| formula | symmetry | system | method | remark | result |
|---|---|---|---|---|---|
| m-HfO2 | - | O self-interstitial complexed with a W atom occupying a Hf lattice site, charge +1, spin 1/2, about C1 symmetry, nucleus: O with 1 O at 2.03 Å and 3 Hf at 2.09 to 2.19 Å, 2.03 Å from the atom with the most spin | r2SCAN on HSE06 geometries | this charge is never the stable one; in a test radical the isotropic part was over 25% off the all-electron value | ¹⁷O Fermi contact term -68.6 MHz; ¹⁷O dipolar hyperfine coupling T (A∥ = a_iso + 2T) -66.7 MHz |
| monoclinic ZrO2 | P21/c | Tc on Zr's site, charge +1, spin 1, about C1 symmetry, nucleus: O with 1 Tc at 1.92 Å and 2 Zr at 2.16 to 2.23 Å, 1.92 Å from the atom with the most spin | PBEsol on HSE06 geometries | - | ¹⁷O Fermi contact term -3.10 MHz; ¹⁷O dipolar hyperfine coupling T (A∥ = a_iso + 2T) -5.48 MHz; e²qQ/h for ¹⁷O -3.54 MHz; N↑ − N↓ in the atom's Voronoi cell 0.096 electrons |
| corundum (Al2O3) | - | O vacancy complexed with a La atom occupying an Al lattice site, charge +1, spin 1/2, about C1 symmetry, nucleus: O with 4 Al at 1.81 to 1.98 Å, 1.81 Å from the atom with the most spin | HSE06 hybrid DFT | - | ¹⁷O Fermi contact term -19.0 MHz; ¹⁷O dipolar hyperfine coupling T (A∥ = a_iso + 2T) -3.44 MHz; e²qQ/h for ¹⁷O 2.43 MHz; asymmetry parameter η 0.61; N↑ − N↓ in the atom's Voronoi cell 0.025 electrons; s contribution to the site's PAW-sphere spin magnetisation 0.002 electrons |
| β-Ga2O3 | C2/m, No. 12 | S atom occupying an O lattice site complexed with a Fe atom occupying a Ga lattice site, charge 0, spin 5/2, on the O site with 3 Ga at a mean 1.91 Å and the Ga site with 6 O at a mean 2.00 Å, about C1 symmetry, nucleus: O with 3 Ga at 1.86 to 2.10 Å and 1 Fe at 2.15 Å, 2.15 Å from the atom with the most spin | PBEsol on HSE06 geometries | - | ¹⁷O Fermi contact term -11.1 MHz; ¹⁷O dipolar hyperfine coupling T (A∥ = a_iso + 2T) -2.55 MHz; e²qQ/h for ¹⁷O -2.26 MHz; N↑ − N↓ in the atom's Voronoi cell 0.086 electrons |
| ordered Hf0.5Zr0.5O2 | Pc, No. 7 | Cr atom occupying a Hf lattice site, polar orthorhombic phase, Hf and Zr in alternate (001) planes, charge -2, spin 2, about C1 symmetry, nucleus: O with 1 Hf at 2.04 Å and 2 Zr at 2.04 to 2.14 Å, 2.66 Å from the atom with the most spin | HSE06 hybrid DFT | - | ¹⁷O Fermi contact term -5.46 MHz; ¹⁷O dipolar hyperfine coupling T (A∥ = a_iso + 2T) -0.81 MHz; e²qQ/h for ¹⁷O 0.83 MHz; asymmetry parameter η 0.79; N↑ − N↓ in the atom's Voronoi cell 0.026 electrons; s contribution to the site's PAW-sphere spin magnetisation 0.002 electrons |
| rutile TiO2 | P42/mnm | Al on Ti's site next to Mg on Ti's site, charge 0, spin 1/2, about C1 symmetry, nucleus: O with 1 O at 1.33 Å, 1 Al at 2.04 Å and 1 Ti at 2.23 Å, with the most spin | r2SCAN on HSE06 geometries | a lower, rearranged state exists; in a test radical the isotropic part was over 25% off the all-electron value | ¹⁷O Fermi contact term -61.3 MHz; ¹⁷O dipolar hyperfine coupling T (A∥ = a_iso + 2T) -78.7 MHz |
| hafnon (HfSiO4) | - | Y atom occupying a Hf lattice site complexed with Si on the Hf site, charge -2, spin 1/2, about C1 symmetry, nucleus: O with 2 Si at 1.65 to 1.70 Å and 1 Y at 2.39 Å, 1.7 Å from the atom with the most spin | HSE06 hybrid DFT | - | ¹⁷O Fermi contact term -64.3 MHz; ¹⁷O dipolar hyperfine coupling T (A∥ = a_iso + 2T) -7.22 MHz; e²qQ/h for ¹⁷O -5.81 MHz; asymmetry parameter η 0.17; N↑ − N↓ in the atom's Voronoi cell 0.044 electrons; s contribution to the site's PAW-sphere spin magnetisation 0.007 electrons |
| low quartz (SiO2) | - | Cu interstitial defect complexed with a Ga atom occupying a Si lattice site, charge +1, spin 1/2, about C1 symmetry, nucleus: O with 2 Si at 1.68 Å and 1 Cu at 1.93 Å, 1.93 Å from the atom with the most spin | r2SCAN on HSE06 geometries | in a test radical the isotropic part was over 25% off the all-electron value | ¹⁷O Fermi contact term -26.4 MHz; ¹⁷O dipolar hyperfine coupling T (A∥ = a_iso + 2T) -8.11 MHz |
| rutile SnO2 | P42/mnm, No. 136 | Pt atom occupying a Sn lattice site, charge +1, spin 1/2, about D2h symmetry, nucleus: O with 1 Pt at 2.00 Å and 2 Sn at 2.08 to 2.11 Å, 2.0 Å from the atom with the most spin, mean of 4 alike | HSE06 hybrid DFT | - | ¹⁷O Fermi contact term -2.80 MHz; ¹⁷O dipolar hyperfine coupling T (A∥ = a_iso + 2T) -5.59 MHz; e²qQ/h for ¹⁷O 8.39 MHz; asymmetry parameter η 0.78; N↑ − N↓ in the atom's Voronoi cell 0.028 electrons; s contribution to the site's PAW-sphere spin magnetisation 0.001 electrons |
| tetragonal SrTiO3 | I4/mcm, No. 140 | Zn atom occupying a Ti lattice site, charge -1, spin 1/2, about C1 symmetry, nucleus: O with 1 Ti at 1.82 Å, 1 Zn at 2.05 Å and 4 Sr at 2.68 to 2.84 Å, 2.93 Å from the atom with the most spin, mean of 2 alike | DD-PBE0 on HSE06 geometries | this charge is never the stable one; some of the distortion may be the host's own | ¹⁷O Fermi contact term -2.94 MHz; ¹⁷O dipolar hyperfine coupling T (A∥ = a_iso + 2T) -2.09 MHz; e²qQ/h for ¹⁷O -1.10 MHz; N↑ − N↓ in the atom's Voronoi cell 0.011 electrons |